With r2SCAN+rVV10, we obtain for a free-standing (111) film of 6 cation layers cut from polar orthorhombic (Pca21) ZrO2 (polar axis c, with 1 × (OH⁻ added on the positive face and H⁺ added on the negative face), doped with 2 N for O and 1 O vacancy per 46 Å² cell, dopants in the outermost cation layer at the polarization's positive face) (remark: this method missed its lab check; includes a lasting rearrangement of the host; the doped film is only metastable with the dopants in the middle) a segregation energy from the film's middle (negative if favorable) of -0.958 eV per N.